DFT results

transition-state theory on RPBE with r²SCAN+rVV10's prefactor gives an isolated Ir adatom at a close-packed step edge of W(110) (remark: the same calculation in r2SCAN+rVV10 missed its lab check on barriers) a rate constant k(25 °C) per path for terrace hops of 0.00040 s⁻¹, a rate constant k(100 °C) per path for terrace hops of 0.49 s⁻¹ and a rate constant k(250 °C) per path for terrace hops of 1600 s⁻¹.

r²SCAN+rVV10 gives a surface Si atom (bonded to 3 N, and to As of the adsorbate; 0.3 Å below the adsorbate-free surface's top heavy atom) beside intact adsorbed AsH3 on bare β-Si3N4(0001) (coverage 0.67 per nm²) (remark: the surface is metastable, as it has a lower form; at best metastable, as a reacted form is lower) a minimum bond distance r_min(Si–N) of 1.62 angstrom, a d_max(Si–N) of 1.80 angstrom and a substrate–adsorbate bond distance d(Si–As) of 2.43 angstrom.

DFT (r2SCAN) gives an O atom (bonded to 3 Ga; to 1 In and 2 Ga without the defect; 2.40 Å from the defect) at an O vacancy holding two H (charge 0; as two H on metals; the missing O was bonded to 1 In, 1 Ga and 1 Zn; nearest metals Ga at 1.7 Å, Zn at 2.1 Å, In at 2.3 Å, Ga at 3.3 Å and Ga at 3.7 Å) in amorphous 1:4:1 indium-gallium-zinc oxide (remark: such values missed their lab check; a learned potential made the glass) a C_Q(¹⁷O) of 7.07 MHz and an EFG asymmetry parameter η of 0.11.

DFT (r2SCAN) gives an In atom (bonded to 6 O; 3.14 Å from the defect) at interstitial H (charge +1; as a hydroxyl; nearest metals Ga at 2.4 Å, Ga at 2.5 Å, Zn at 2.9 Å, In at 3.1 Å and Ga at 3.2 Å) in amorphous In-Ga-Zn oxide (In:Ga:Zn = 1:2:1) (remark: such values missed their lab check, which had only other elements; a learned potential made the glass) a ¹¹⁵In NQCC (C_Q) of 127 MHz and an EFG asymmetry parameter η of 0.50.

DFT (PBEsol) predicts that Zn 6-mer on clean Ge(100) reconstructed p(2×2) with buckled dimers (unreacted adsorbed state) (remark: the same calculation in r2SCAN+rVV10 missed its lab check; may include a change of the surface itself; an atom lies within the surface) has a relative energy of the upright or heaped isomer with respect to the flat-lying isomer of 0.72 eV.

r²SCAN-D4//ωB97X-D3(BJ) (ωB97X-V for some structures) predicts that the gas-phase reaction MoO2(acac)2 + cyclo[NHSiH2NHSiH2] → MoO(cyclo[NSiH2NHSiH2])(acac)2(OH) (second reactant: a molecular model of a silazane ring of two Si; surface modeled: silicon nitride; acac: acetylacetonate) (remark: not checked against measurements; a structure keeps a stray imaginary mode) has an enthalpy of reaction at 298 K of 7.1 kJ mol⁻¹.

rev-vdW-DF2 gives atomic Cl adsorbed on Co/Si-terminated CoSi(100) precovered with 15.4 H per nm² (1.17 nm² cell) (remark: this method missed its lab check on clean surfaces) a chemisorption or physisorption energy (negative if bound) of -2.94 eV and an adsorption energy difference from the bare surface (positive if weaker) of 0.51 eV.

HISS gives an O interstitial in HfZrO4 (space group Pc) (total magnetic moment 0 μB for q = +2 and 1 μB for q = +1, metastable configuration at q = +1) (remark: a lower electronic state was found; one charge is never the lowest (negative U); the carrier changes its orbital on the way; the host also self-traps holes; such barriers missed their lab check, and real ones can be far lower) an Eb,p (classical, CC diagram, q = +1 before capture) of 0.18 eV and a Marcus activation energy for hole capture by the defect in charge state +1 of 0.15 eV.